DFT results

| Formula | Space group | Method | Photon energy at which the direct absorption coefficient reaches 1 μm⁻¹ [eV] | Calculated absorption edge offset above Eg [eV] | Photon energy at which the direct absorption coefficient reaches 10 μm⁻¹ [eV] | Direct contribution to the absorption coefficient at 589 nm [per μm] | Photovoltaic efficiency limit of a 0.5 μm film from direct optical transitions [%] |
|---|---|---|---|---|---|---|---|
| orthorhombic SrZn2O3 | Immm, orthorhombic | r2SCAN shifted to the HSE06 gap | 3.72 | 0.73 | 4.68 | 0.00 | 0.4 |
| tetragonal Sr2CaCl6 | P4_2/mnm, tetragonal | r2SCAN+rVV10 shifted to the HSE06 gap | 7.02 | 0.28 | 7.69 | 0.00 | 0.0 |
| NaSb(SO4)2 | C2/m | r2SCAN shifted to the HSE06 gap | 4.84 | 0.08 | 4.85 | 0.00 | 0.0 |
| trigonal Cs3TlV2O8 | P-3m1, trigonal | r2SCAN shifted to the HSE06 gap | 4.06 | 0.09 | 5.05 | 0.00 | 0.0 |
| monoclinic Bi3ScO6 | P2_1/c, monoclinic | r2SCAN shifted to the HSE06 gap with spin–orbit coupling | 3.26 | 0.29 | 3.51 | 0.00 | 2.6 |
| PoO(SeO3) | Ima2 | r2SCAN shifted to the HSE06 gap with spin–orbit coupling | 3.48 | 0.15 | 3.72 | 0.00 | 1.3 |
| tetragonal ordered Mg0.4Zn0.6Se0.2S0.8 | I-4m2, tetragonal | r2SCAN shifted to the HSE06 gap | 3.56 | 0.03 | 4.71 | 0.00 | 1.0 |
| orthorhombic NiFeO(PO4) | Pnma, orthorhombic | r2SCAN+U shifted to the HSE06 gap | 3.69 | 0.15 | 3.76 | 0.00 | 0.7 |